DFT results

SCAN+rVV10 gives monoclinic GaN₃SiZn [Cc] a 50th-percentile optical transition energy of 8.925 eV.
mBJ gives zinc-blende MgSe [F-43m] (+1.5% biaxial strain in the (001) plane) a 50th-percentile optical transition energy of 7.319 eV.
AK13 predicts that KNbO3 [Pm-3m] (+2% uniaxial strain along [001]) has a 50th-percentile optical transition energy of 5.128 eV.
DFT-PBEsol gives PbSe [I-43m] a 50th-percentile optical transition energy of 4.105 eV.